First-principles data

Task: estimate the DFT-PBE result for ordered Ge0.25Si0.75O2 (Immm).
Answer: GH 174.8 GPa and E_VRH 425.4 GPa

Task: estimate the GFN1-xTB (tight binding) result for In3PAs2 (Imm2).
Answer: GH 17.43 GPa, E_VRH 47.49 GPa, Poisson's ratio (Voigt–Reuss–Hill average) 0.362, empirically estimated Vickers hardness 2.632 GPa, speed of sound (longitudinal, polycrystalline) 3.908 km s⁻¹ and polycrystalline transverse sound velocity 1.816 km s⁻¹

In the lab, Al2SiO5 (sillimanite, Pnma) shows a shear modulus of 95.1 GPa (single crystal, Voigt average of single-crystal stiffnesses, Brillouin scattering) and a Young's modulus of 236 GPa (single crystal, isotropic average).
Task: estimate the DFT-PBEsol result for Al2SiO5 (Cmcm).
Answer: GH 122.3 GPa, E_VRH 310.1 GPa and ΔE relative to P-1 78.14 meV per atom

Q: What does Tersoff (force field) give for Ge5Si9 (R3m)?
A: The GH is 55.05 GPa, the E_VRH is 137.1 GPa, the C11 is 172.0 GPa, the C12 is 53.68 GPa, the C13 is 43.37 GPa and the C33 is 180.2 GPa.